DFT results

AgSb2Cl12 (space group P-1); rVV10; volume per atom 26.0 Å3/atom
CsMg2Cd2As3 (space group P-4m2); HSE06; lattice parameter a 4.499 Å; lattice parameter c 10.93 Å; volumetric mass density 4.738 g/cm³; average nearest-neighbour interatomic distance 2.842 Å; closest interatomic contact involving cadmium 2.663 Å
TiTaNiAl5 (space group P4/mmm); vdW-DF; average DOS within approximately ±0.2 eV of the Fermi level 0.757 states/eV per atom; spin polarization around the Fermi energy 23.31 %; largest on-site spin moment 0.354 μ_B
Pt3Al4 (space group R-3m), on the lattice of Rh3Al4; r2SCAN; calculated band-gap energy 0.00 eV
Cu2ZnSiSSe3 (space group P1); r2SCAN; volume per atom 20.3 Å3/atom
Ca2MgAg4Cd3 (space group P-4m2); PBEsol; formation energy per atom -0.20 eV per atom
MoAu5 (space group P-62m), +1% biaxial strain in the (0001) plane; HSE06; calculated band-gap energy 0.00 eV
Hf4C2AsS (space group P-6m2), -1% uniaxial strain along [0001]; PBEsol; average DOS within approximately ±0.2 eV of the Fermi level 0.336 states/eV per atom; strain energy 1.156 meV atom⁻¹; axial stress under uniaxial loading (tensile positive) -2.501 GPa
Heusler MnRu2Sb; HSE06; calculated band-gap energy 0.00 eV
Ru2NiCuAl2 (space group P4mm), at 10 GPa; WC; volume per atom 12.1 Å3/atom
Al2P2SnO8 (space group P-3); rev-vdW-DF2; volume per atom 17.0 Å3/atom
Mn5Rh (space group Amm2); SevenNet-0 (machine-learned potential); volume per atom 11.6 Å3/atom
CeLaCd3Pb3 (space group P-4m2), +2.4% biaxial strain in the (100) plane, other dimensions held; PBEsol; average DOS within approximately ±0.2 eV of the Fermi level 1.481 states/eV per atom; strain energy 11.46 meV atom⁻¹; mean biaxial stress (tension positive) 2.846 GPa
PtSi (space group Pnma), on the lattice of PuSi; HSE06; calculated band-gap energy 0.00 eV [observed: unstrained PtSi (phase not stated): band gap 0 eV (metallic, no gap)]
Ge3Si2C (space group P3m1), +3% uniaxial strain along [0001]; LDA; average DOS within approximately ±0.4 eV of the Fermi level 0.175 states/eV per atom
Mg2CdHg3O6 (space group C2/m); PBEsol; average Cd-site bond length (6 nearest neighbors) 2.302 Å